Compound; Space group; System; Functional; Remark; Result; observed
Mo3PtS7Te; Pm; under uniaxial strain of -2.4% in the [100] direction; r2SCAN+D3(BJ); -; "energy relative to the unstrained cell 5.688 meV/atom; uniaxial stress, positive in tension -3.804 GPa"; -
MgAg2SnS4; I-42m; -; r2SCAN; -; hole mass (harmonic mean over directions) 0.470 m_e; -
Sc2InB2N5; P-1; -; r2SCAN; -; theoretical band gap 1.67 eV; -
In4BAs3Sb2; Cm; -; r2SCAN; -; "density 5.690 g/cm³; mean distance to the nearest neighbour 2.472 Å; lattice constant a 14.13 Å; lattice constant b 4.230 Å; lattice constant c 10.43 Å; β of the conventional cell 118.5 °"; -
Sc4Pd3In; R-3m; -; r2SCAN; -; "lattice constant a 4.754 Å; lattice constant c 23.27 Å; density 6.714 g/cm³; mean distance to the nearest neighbour 2.821 Å"; -
Rb3RuH6; Fm-3m; under an applied pressure of 3 GPa; HSEsol; -; largest spin moment on one atom 0.953 μB; -
KPrCdSe3; Cmcm; -; HISS; -; largest spin moment on one atom 1.992 μB; -
C4H10N2O4; Pccn; biaxial ε∥ = -1%, (010) plane; rVV10; -; mean electron mass 3.42 electron masses; -
Ca3Hg2As4; C2/m; -; PBEsol; -; elastic Debye temperature 237.9 K; -
ThRhAs; F-43m; -; MACE-MPA-0 (machine-learned potential); -; volume 22.3 Å³ per atom; -
NbMnAl; P63/mmc; -; LDA; without LO-TO splitting; top optical phonon 357 cm⁻¹; -
Mn3N2; I4/mmm; biaxial ε∥ = -1%, (001) plane; PBEsol; not the ground state; "lattice constant a 2.768 Å; lattice constant c 11.95 Å; density 6.995 g/cm³; mean distance to the nearest neighbour 1.907 Å; shortest distance from Mn to its first shell of neighbours 1.864 Å; longest distance from Mn to its first shell of neighbours 1.977 Å"; unstrained Mn3N2 (I4/mmm): a = 2.977, c = 12.265 Å (powder, XRD Rietveld refinement)